First-principles data

hexafluorobutadiene adsorbed on bare Mo(110) (molecularly adsorbed at 0.89 per nm²) was studied in r²SCAN+rVV10 (remark: at best metastable, as a reacted form is lower in r2SCAN+rVV10), where its shortest bond from adsorbate C to surface Mo equals 2.13 Å, its shortest bond from adsorbate F to surface Mo equals 2.28 Å, its largest change in C-F bond length on adsorption equals 0.195 Å and its largest change in C-C bond length on adsorption equals 0.186 Å.